DFT results

formula & space group & system & functional & remark & result \\
\hline
tetragonal Sc$_2$BC$_2$ & I4/mmm & neutral C-site vacancy (VC), 25-site supercell & DFT (PBEsol) & - & N(E) within ~0.4 eV of E$_F$ 0.386 states/eV per atom \\
PdNi4 & C2/m & - & DFT (PBEsol) & - & N(E) within ~0.4 eV of E$_F$ 1.575 states/eV per atom; spin polarization near the Fermi level -65.53 %; maximum local spin moment 0.713 Bohr magnetons \\
TaSiC2 & P63mc & N substituting for C (next to 4 Ta), 1 in 24 & DFT (PBEsol) & - & N(E) within ~0.4 eV of E$_F$ 0.282 states/eV per atom \\
monoclinic SbAs$_4$ & C2/m & Bi at the Sb position (BiSb), sublattice concentration 1/6 & DFT (PBE) & - & N(E) within ~0.4 eV of E$_F$ 0.157 states/eV per atom \\
trigonal ordered SnSi$_{1.5}$Ge$_{0.5}$C$_2$ & P3m1 & B at the C position (BC) (next to 3 Si and 1 Sn), sublattice concentration 1/16 & DFT (PBE) & - & N(E) within ~0.4 eV of E$_F$ 0.066 states/eV per atom \\
monoclinic Zr$_4$GeSb$_7$ & Pm & neutral Sb-site vacancy (VSb) (site 2 of 7), 24-site supercell & DFT (LDA) & - & N(E) within ~0.4 eV of E$_F$ 0.390 states/eV per atom \\
monoclinic ordered Sn$_{0.4}$Ge$_{0.6}$ & Cm & Sb at the Ge position (SbGe) (site 5 of 6), doped with 16.7% antimony & PBE+D3 & doubtful & N(E) within ~0.4 eV of E$_F$ 0.280 states/eV per atom \\
NiAs-type SnCu & - & neutral Cu-site vacancy (VCu), 32-site supercell & DFT (PBE) & - & N(E) within ~0.4 eV of E$_F$ 0.309 states/eV per atom \\
Pt4GeSi3 & Pmc21 & - & LAK & - & N(E) within ~0.4 eV of E$_F$ 0.230 states/eV per atom \\
hexagonal TaMoS$_4$ & P-6m2 & neutral S-site vacancy (VS) (next to 3 Ta), 24-site supercell & DFT (LDA) & - & N(E) within ~0.4 eV of E$_F$ 0.256 states/eV per atom \\
tetragonal ZrRuNiSi$_2$ & I-4m2 & neutral Ni-site vacancy (VNi), 25-site supercell & DFT (PBE) & - & N(E) within ~0.4 eV of E$_F$ 0.564 states/eV per atom \\
cubic Li$_3$TlTe$_3$ & Pm-3m & Pb at the Tl position (PbTl), sublattice concentration 1/8 & r2SCAN+rVV10 & doubtful & N(E) within ~0.4 eV of E$_F$ 0.348 states/eV per atom \\